tetragonal Cu<sub>4</sub>Ge in I4/m, wavelength: 633, thickness: 10
functional: r2SCAN
lowest plasma energy E<sub>p</sub> over electric-field directions: 7.03 eV
intermediate principal plasma energy normalized to the largest: 1
reflectivity at 633 nm: 64 %
plasmonic quality factor −ε<sub>1</sub>/ε<sub>2</sub> at 633 nm: 0.70
CIE L*: 82
a* (CIE 1976 L*a*b*): 2